DFT results

At the DD-RSH-CAM level, interstitial H in MgZnSe2 (space group P-4m2) (an ordered alloy) (remark: a lower state may be missing; this method missed its lab check) shows a (1+/1-) level relative to the valence band maximum of 2.28 eV and a (1+/1-) level's depth below the conduction band minimum of 1.48 eV.